DFT results

4H-SnS2 (P63mc), S vacancy, site 2a at 0 0 0.12 | HSE06 (remark: further charges may be stable) | transition level above valence band (+2/+1) 1.29 eV | transition level below conduction band (+2/+1) 0.86 eV | transition level above valence band (+1/0) 1.33 eV | transition level below conduction band (+1/0) 0.82 eV
thortveitite (Sc2Si2O7) (C2/m), Pr on Sc's site | r2SCAN with HSE06 band edges | emission width at 300 K (electron capture at charge +1) 0.80 eV
4H-silicon carbide, As incorporated on the Si sublattice next to vanadium incorporated on the Si sublattice | HSE06 | binding energy (positive if they attract) (Fermi level at the valence band's top) -0.47 eV | binding energy (positive if they attract) (Fermi level at mid-gap) 0.07 eV | binding energy (positive if they attract) (Fermi level at the conduction band's bottom) 0.46 eV | binding energy (positive if they attract) (between neutral defects) 1.64 eV
Ti3GeC (Cmcm), (010) face, terminated by a half-occupied layer of Ge over 2 Ti | r²SCAN | work function 4.77 eV
UNa2TeO7 (Ama2), (110) face, terminated by O over O and O, from the bulk band edges | HSE06 | electron affinity 3.97 eV
HfAg2F6 (P-62m), O_F, crystallographic site 3f, (x, y, z) = (0.23, 0, 0) | HSE06 (remark: further charges may be stable) | transition level above valence band (0/-1) 1.77 eV | transition level below conduction band (0/-1) 2.79 eV
SrBaSiS4 (P21/m), (001) face, terminated by Ba over S, from the bulk band edges | HSE06 | ionization potential 4.58 eV
WSrBa2O6 (I4/m), (001) face, terminated by SrWO4 over O, from the bulk band edges | HSE06 | ionization potential 6.22 eV
AgGeSbO5 (C2/c), interstitial H, in the growth that favours it most | r2SCAN with HSE06 band edges (remark: further charges may be stable) | formation energy with Fermi level in mid gap 0.44 eV
CdTe (cadmium telluride), P_Te–V_Cd center | HSE06 (remark: P_Te–v_Cd(+3) can rearrange into a lower defect; P_Te–v_Cd can rearrange into a lower defect; the host may rearrange around P_Te(+1)) | binding energy (positive if they attract) (Fermi level at the valence band's top) 2.12 eV
monoclinic ZrO2 (P21/c), C on O's site next to Ta on Zr's site | r²SCAN | binding energy (positive if they attract) (C_O(-2) + Ta_Zr(+1) → C_O–Ta_Zr(-1)) 1.04 eV
6-manganese tetraphosphide, (001) face, terminated by P over P and Mn, from the bulk band edges | HSE06 | ionization potential 5.86 eV
AlPdCa (Pbcm), (001) face, terminated by Al over CaPd | r²SCAN | work function 3.92 eV
SrZnPdF6 (P312), (0001) surface, ending in half a plane of ZnPd over 3 F, from the bulk band edges | r²SCAN | ionization potential 6.83 eV
GdNi4B (P6/mmm), (10-11) surface, ending in half a plane of Gd over Ni | r²SCAN | outer atoms move out from slab middle (Gd) -0.01 Å
Sc2GeTe4 (C2/m), Zr_Sc, growth conditions giving the lowest defect formation energy | r2SCAN+rVV10 with HSE06 band edges | formation energy with Fermi level at valence band top (charge +1) 0.18 eV | formation energy with Fermi level at valence band top (charge 0) 0.94 eV | formation energy with Fermi level at valence band top (charge -1) 1.85 eV | formation energy with Fermi level at valence band top (charge -2) 2.78 eV | formation energy with Fermi level at valence band top (charge -3) 4.06 eV
Ga3AlN4 (Cm), N on Al's site | DD-RSH-CAM | transition level above valence band (-1/-2) 4.21 eV | transition level below conduction band (-1/-2) 0.06 eV
beta′-RuNb, (001) face, terminated by a half-occupied layer of Ru over Nb | r²SCAN | outer atoms move out from slab middle (Ru) -0.30 Å
alpha-quartz SiO2 (P3221), Hf on Si's site next to a vacancy of O | PBE0 (remark: Hf_Si–v_O(+2) may not be converged) | transition level above valence band (+2/0) 3.62 eV
zinc blende Si0.5Ge0.5, V_Si–V_Si center, alloy in an ordered configuration | HSE06 (remark: v_Si–v_Si(+1) can rearrange into a lower defect; v_Si–v_Si can rearrange into a lower defect; shallow levels aren't counted) | highest stable charge 1 e
Ca2NF (calcium nitride fluoride) (Fd-3m), V_Ca | r2SCAN with HSE06 band edges | zero phonon line (electron capture at charge -1) 1.44 eV | relaxation energy (electron capture at charge -1) 0.64 eV | mean phonon energy (electron capture at charge -1) 49 meV | lower bound on the Huang Rhys factor (electron capture at charge -1) 13.0 | classical barrier to nonradiative capture (electron capture at charge -1) 0.26 eV | emission peak if radiative (electron capture at charge -1) 0.81 eV
CaSeO4·2H2O (C2/c) | r2SCAN+rVV10 | layer spacing in the crystal 7.69 Å | shortest contact between layers 1.79 Å
MgPd5 (Cmmm), (001) surface, ending in MgPd2 over 3 Pd and, on the other side, ending in 3 Pd over MgPd2 | r²SCAN | mean surface energy 1.65 J/m² | mean tensile surface stress averaged over directions 1.8 N/m
MoSn2 (P6222), (0001) surface, ending in 2 Sn over Sn | r²SCAN | work function 4.54 eV
Fe3Al2Si3 (P-1), (010) surface, ending in Si over Al, from the bulk band edges | HSE06 | ionization potential 4.61 eV
ZnSr2N2 (I4/mmm), (110) face, terminated by ZnSr2N2 over ZnSr2N2, from the bulk band edges | HSE06 | electron affinity 1.95 eV
orthorhombic barium indate, V_O, 8c site (0.01, 0.75, 0.25), most favorable growth conditions for this defect | r2SCAN with HSE06 band edges (remark: further charges may be stable) | formation energy with Fermi level in mid gap -0.36 eV
Sc6Al2N (Fm-3m), (100) surface, ending in Sc2Al2 over Sc4N and, on the other side, ending in Sc4N over Sc2Al2 | r²SCAN | mean surface energy 1.35 J/m² | mean tensile surface stress averaged over directions 1.3 N/m
Ti3Al0.25In0.75C (Pm-3m), statistically disordered mixed crystal | r²SCAN | mixing energy -2.0 meV/atom | interaction parameter -0.053 eV per shared site | density 5.51 g/cm³ | volume above Vegard's law 0.0 %
Zn2SnO4 (zinc orthostannate) (P4122), V_Zn, 4a (0, 0.22, 0) | r2SCAN with HSE06 band edges | zero phonon line (electron capture at charge -1) 1.77 eV | relaxation energy (electron capture at charge -1) 0.90 eV | mean phonon energy (electron capture at charge -1) 49 meV | lower bound on the Huang Rhys factor (electron capture at charge -1) 18.4 | classical barrier to nonradiative capture (electron capture at charge -1) 0.21 eV | emission peak if radiative (electron capture at charge -1) 0.87 eV
Y2VO5 (C2/c), Y migration by the vacancy mechanism, charge: 3, path: the easiest that leads in all three directions | r2SCAN+U on a learned potential's paths | migration barrier in all three directions 2.49 eV
PtLa2BaO5 (P4/mbm), (110) face, terminated by La over a half-occupied layer of Ba2O2 and 2 O | r²SCAN (remark: The ionisation energy lies outside the usual range, so it may be wrong) | surface energy 1.42 J/m²